DFT results

Ge(110):H (1 H per top Ge), etch step (*Ge)(*GeH)2GeH + H2O(g) + H2O(g) → (*Ge)(*GeH)GeH(OH) + *GeH2 + H2O(g) (H2O breaking the Ge-Ge chain bond, with a second H2O as the proton's relay), 1.36 nm² surface cell
functional: r²SCAN+rVV10
Ge-O distance at the transition state (a bond that the reaction forms): 1.88 Å
O-H distance at the transition state (a bond that the reaction forms): 1.09 Å
Ge-H distance at the transition state (a bond that the reaction forms): 1.95 Å
O-H distance at the transition state (a bond that the reaction breaks, shorter of two): 1.14 Å
O-H distance at the transition state (a bond that the reaction breaks, longer of two): 1.39 Å
scissile Ge–Ge bond length in the transition-state geometry: 3.71 Å